Simulation summary

PBE gives Mn₃TeO₆ in R3̄ (-2% equibiaxial strain in (0001)) (remark: not the ground state) a net magnetic moment μ of 1.50 Bohr magnetons per atom.

HSE06@PBE gives Ga₅Al₃As₈ in P3m1 (P3m1 ordered phase, 12% dissimilar pairs) a calculated minimum vertical band gap of 1.246 eV.

PBEsol gives BaSrZr2O6 in Amm2 (+0.75% uniaxial strain along [010]) an average electron effective mass of 0.51 m₀.

PBE predicts that Fe₂CoPd in R3m has a volume per atom of 12.8 Å3/atom.

r2SCAN+D4 gives CdZnO₂ in P3m1 (under biaxial strain of -1.5% in the (0001) plane, other dimensions fixed) a calculated energy band gap of 0.00 eV.

LDA gives RuAl in P2₁3 an enthalpy of formation of -0.45 eV/atom. Experimentally, RuAl (Pm-3m) has a formation enthalpy of -120 kJ/mol.

PBE predicts that In₂NAs in R3m (under biaxial strain of +3% in the (112̄0) plane, other dimensions fixed) (remark: doubtful) has an average vF of 3.442 10⁵ m/s.

GFN1-xTB (tight binding) gives In₃Al₂P₂As₃ in R3m an elastic stiffness coefficient c44 of 15.53 GPa, a Voigt-Reuss-Hill Poisson ratio ν_VRH of 0.360, a Vickers hardness (empirical model) of 2.894 GPa, a longitudinal wave velocity of the polycrystalline aggregate of 4.349 km s⁻¹, a speed of sound (shear waves, polycrystal) of 2.031 km s⁻¹ and a ΘD (elastic) of 234.4 K.

r²SCAN gives Cd₅PbS₆ in Cm (in the unit cell of Cd₅HgS₆) an average nearest-neighbour interatomic distance of 2.523 angstrom and a ⟨dNN⟩ (Pb site, 4-fold coordination) of 2.779 angstrom.

PBEsol gives K₂WAgF₆ in Fm3̄m a volume per atom of 17.4 Å3/atom.

SevenNet-0 (machine-learned potential) gives Al2PAs in R3m (remark: without LO-TO splitting) a highest Γ-point phonon frequency of 404 cm⁻¹.

r2SCAN+rVV10 gives Mn₃Fe₃Ge₂ in R3̄m an electronic density of states near the Fermi level (within about 0.2 eV) of 0.629 states/eV per atom, a spin polarisation near the Fermi level of -11.20 % and a largest local magnetic moment (spin contribution) of 3.004 μB.

PET-MAD-S 1.6 (machine-learned potential) predicts that BaPtIn in P6̄m2 has a softest optical mode frequency at q = 0 (negative if unstable) of 54.93 cm⁻¹.

rev-vdW-DF2 gives GeBi3SbTe7 in P3m1 (+3% biaxial strain in the (0001) plane) a strain energy Es of 11.03 meV per atom and an average in-plane stress (tensile positive) of 1.802 GPa.

SevenNet-l3i5 (machine-learned potential) gives ScAlP₂ in P4/mmm a Hill-averaged shear modulus GH of 32.81 GPa, an E_VRH of 88.42 GPa, an elastic stiffness coefficient c11 of 150.2 GPa, an elastic stiffness coefficient c12 of 81.51 GPa, an elastic stiffness coefficient c13 of 65.98 GPa and an elastic stiffness coefficient c33 of 143.6 GPa.

rev-vdW-DF2 gives VSn3S7Se in P3m1 (+2% biaxial strain in the (0001) plane) a strain perpendicular to the (0001) plane of -1.909 %.

PBE gives MgNi₂O₄ in Fddd (in the unit cell of MgMn₂O₄) an average nearest-neighbour interatomic distance of 1.939 angstrom and a ⟨dNN⟩ (Ni site, 4-fold coordination) of 1.920 angstrom.

PBE+SOC gives CuAl2 in I4/mmm (on the lattice of RuAl2) an electronic density of states near the Fermi level (within about 0.2 eV) of 0.410 states/eV per atom and an average vF of 9.980 10⁵ m/s.

PBEsol predicts that GeBiGaSe₄ in I4̄m2 has a density of states at the Fermi level of 0.292 states/eV per atom.

PBE predicts that Pb2TiVO6 in P4/mmm has a mass density of 8.264 g cm⁻³, an average nearest-neighbour interatomic distance of 2.127 angstrom, a cell length a of 3.929 angstrom, a unit-cell edge length c of 7.931 angstrom and a ⟨dNN⟩ (V site, 6-fold coordination) of 1.965 angstrom.

PBEsol gives In₂GaAlN₄ in Cm (under biaxial strain of +2.4% in the (001) plane, other dimensions fixed) an average nearest-neighbour interatomic distance of 2.006 angstrom, a shortest N–X distance (X in the first shell) of 1.899 angstrom and a largest N–ligand distance in the first coordination shell of 2.216 angstrom.

PBE gives MgGePBi in R3m (-0.8% uniaxial strain along [1-100]) a cell length a of 3.593 angstrom, a mass density of 5.345 g cm⁻³, an average nearest-neighbour interatomic distance of 2.607 angstrom, a shortest Mg–X distance (X in the first shell) of 2.534 angstrom and a largest Mg–ligand distance in the first coordination shell of 2.534 angstrom.

PBEsol predicts that In3Tl2AlSb6 in C222 has an enthalpy of formation of 0.01 eV/atom.

PBEsol predicts that LuPb2AsO6 in P4/mmm has an enthalpy of formation of -1.64 eV/atom.

LDA gives InGa₂AlSb₄ in Cm a ⟨dNN⟩ (Sb site, 4-fold coordination) of 2.676 angstrom.

PBEsol predicts that Ag2ZnSnS4 in I-42m has a ΔE (vs. I4̄ phase) of 18.10 meV per atom.

MACE-MPA-0 (machine-learned potential) predicts that Li₄CaN₂ in I4₁/amd has a softest optical mode frequency at q = 0 (negative if unstable) of 92.43 cm⁻¹.

PBEsol predicts that MgZnSn₂O₆ in R3 has an enthalpy of formation of -1.91 eV/atom.

MACE-MPA-0+D3(BJ) (machine-learned potential) predicts that NaLiY₂S₄ in P1 (P1 atomic arrangement) has a bulk elastic modulus of 57 GPa.

r²SCAN gives NaTi2CP in P4mm a calculated energy band gap of 0.00 eV.

PET-OMAD-S (machine-learned potential) gives Ti₂NbTaSi₄ in Pmmm (-0.8% equibiaxial strain in (010)) a strain energy Es of 2.134 meV per atom and an average in-plane stress (tensile positive) of -2.893 GPa.

PBE+D3(BJ) predicts that a free-standing 2D crystal of Al₂PBr has an ionisation energy of 4.67 eV.